Computed values

[r2SCAN+D3(BJ)-ATM] Ti₂ZnGa [P4/mmm], neutral Ga_Ti defect, 32-site supercell, all Δμ = 0 relative to the elemental phases: energy of formation = 0.41 eV
[HSE06+D3(BJ)] Hf₄S₂Se₅Te [P3m1], neutral Va_S defect (site 1 of 2), 48-site supercell, all Δμ = 0 relative to the elemental phases (remark: doubtful: it includes the strain energy of another functional's geometry): energy of formation = 5.21 eV
[LDA] MgCuSi [P31m], neutral Cu_Si defect (next to 6 Cu and 3 Mg), 27-site supercell, all Δμ = 0 relative to the elemental phases (remark: doubtful: it includes the strain energy of another functional's geometry): energy of formation = -0.06 eV
[SevenNet-0 (machine-learned potential)] ScZr2ZnN [P4/mmm], neutral O interstitial, 30-atom cell, from the pure elements: energy of formation = -4.77 eV
[MS-PBEl] Ru₂Co₃NiAl₆ [Pmmm], neutral Ni_Ru defect, 24-site supercell, all Δμ = 0 relative to the elemental phases (remark: doubtful: it includes the strain energy of another functional's geometry): energy of formation = 0.12 eV
[r2SCAN+D3(BJ)-ATM] InGa5N5As [Cm], neutral N vacancy (site 4 of 5), 36-atom cell, from the pure elements: energy of formation = 1.75 eV
[r²SCAN] Sr₂MgAu₃Al₄ [P4̄m2], neutral Au_Al defect (site 2 of 3), 30-site supercell, all Δμ = 0 relative to the elemental phases: energy of formation = 0.55 eV
[r2SCAN+SOC] CoNi₃Ge₂Si₂ [Amm2], neutral Hᵢ defect, 32-site supercell, all Δμ = 0 relative to the elemental phases (remark: doubtful: it includes the strain energy of another functional's geometry): energy of formation = 0.80 eV
[HSE] MnSnIn₄S₈ [R3m], neutral Va_S defect (next to 4 In), 28-site supercell, all Δμ = 0 relative to the elemental phases (remark: not the ground state; doubtful: it includes the strain energy of another functional's geometry): energy of formation = 3.08 eV
[HSE] Cs2GeAs2 [Ibam], neutral Ge-on-As antisite, 30-atom cell, from the pure elements (remark: doubtful: it includes the strain energy of another functional's geometry): energy of formation = 1.36 eV
[WC] Ba₉SrCa₂ [P4/mmm], neutral Va_Ba defect (next to 4 Ba and 4 Ca), 24-site supercell, all Δμ = 0 relative to the elemental phases (remark: doubtful: it includes the strain energy of another functional's geometry): energy of formation = 2.51 eV
[PET-OMAD-S (machine-learned potential)] Ba₂ScP₂ [C2/c], neutral Va_Ba defect, 30-site supercell, all Δμ = 0 relative to the elemental phases: energy of formation = 0.55 eV
[GGA-PBEsol] Cs2K2ZnSb2 [R-3m], neutral Sb vacancy, 28-atom cell, from the pure elements: energy of formation = 2.41 eV
[r2SCAN+rVV10] ScCoTiSi₂ [C2/m], neutral Sc_Ti defect, 30-site supercell, all Δμ = 0 relative to the elemental phases: energy of formation = -0.14 eV
[SevenNet-0 (machine-learned potential)] InGa7Se5S3 [P3m1], neutral S vacancy (site 2 of 3), 48-atom cell, from the pure elements (remark: doubtful: it includes the strain energy of another functional's geometry): energy of formation = 1.26 eV
[r2SCAN+D3(BJ)] AuSe6Br2 [P-1], neutral Au interstitial, 27-atom cell, from the pure elements: energy of formation = 0.74 eV
[HSE] TaPdCu₄ [F4̄3m], neutral Pd_Ta defect, 24-site supercell, all Δμ = 0 relative to the elemental phases (remark: doubtful: it includes the strain energy of another functional's geometry): energy of formation = -0.16 eV
[PET-OMat-S (machine-learned potential)] Ag₄Al₅ [C2/m], neutral Va_Al defect (next to 6 Ag and 6 Al), 27-atom host supercell, Ag-rich regime: energy of formation = 0.41 eV
[SCAN] CaCu₂Ge [P6₃/mmc], neutral Bᵢ defect, 32-site supercell, all Δμ = 0 relative to the elemental phases (remark: doubtful: it includes the strain energy of another functional's geometry): energy of formation = 1.71 eV
[vdW-DF3-opt1] HfZrGe₂ [R3̄m], neutral Hf_Zr defect, 28-site supercell, all Δμ = 0 relative to the elemental phases (remark: doubtful: it includes the strain energy of another functional's geometry): energy of formation = 0.34 eV
[PET-OMAD-S (machine-learned potential)] TaAl [P6₃/mmc], neutral Ta_Al defect, 36-atom host supercell, Ta-rich regime: energy of formation = 0.49 eV
[r2SCAN+D3(BJ)] Ga6PAs5 [P31m], neutral As vacancy (site 1 of 2), 36-atom cell, from the pure elements (remark: doubtful): energy of formation = 3.53 eV
[PET-OMat-S (machine-learned potential)] RhAuCu₄ [F4̄3m], neutral Va_Cu defect, 24-site supercell, all Δμ = 0 relative to the elemental phases: energy of formation = 0.51 eV
[GGA-PBEsol] Cd₇ZnSeTe₇ [R3m], neutral Va_Te defect (site 6 of 7), 48-site supercell, all Δμ = 0 relative to the elemental phases: energy of formation = 2.46 eV